Simulation summary

r²SCAN predicts that Cl on O's site in amorphous In-Ga-Zn oxide (In:Ga:Zn = 4:1:1) (at an O site originally bonded to Ga at 2.00 Å, Zn at 2.07 Å, In at 2.27 Å, In at 2.30 Å) (remark: a learned potential made the glass; not checked against measurements; one site in one model) has a reaction energy for filling the oxygen vacancy with ½Cl2 (charge state +2 → +1, Fermi level at the CBM, negative if favorable) of -1.13 eV. r²SCAN predicts that nitrogen incorporated in place of oxygen in an amorphous Ga-Zn-O network (Ga-to-Zn ratio of 5 to 1) (O site, d(Ga–O) = 1.84, 1.88, 1.90 Å in the defect-free cell) (remark: a learned potential made the glass; not checked against measurements, and a related check on crystals missed; one site in one model) has a reaction energy for filling the oxygen vacancy with ½N2 (charge state 0 → -1, Fermi level at the CBM, negative if favorable) of -1.00 eV and a reaction energy for filling the oxygen vacancy with ½N2 (charge state +2 → -1, Fermi level at the CBM, negative if favorable) of -1.82 eV. DD-PBE0 predicts that fluorine incorporated in place of oxygen in an amorphous Ga-Zn-O network (Ga-to-Zn ratio of 1 to 1) (averaged across sites) (remark: a learned potential made the glass; not checked against measurements) has a reaction energy for filling the oxygen vacancy with ½F2 (charge state 0 → +1, Fermi level at the CBM, negative if favorable) of -3.45 eV and a reaction energy for filling the oxygen vacancy with ½F2 (charge state +2 → +1, Fermi level at the CBM, negative if favorable) of -5.73 eV.